Computed values

Calculations on O solute at an interstitial site of the Σ27 (1 -4 1)/(-11 -4 5) asymmetric boundary in fcc Rh, 35.4° (MLIP stability rank 46/146 (rank 1 most stable), solute coverage 1.09 atoms/nm²) with DFT (r2SCAN) (remark: not checked against measurements) yield a segregation energy from its most stable site in bulk Rh (negative if bound) of -1.20 eV.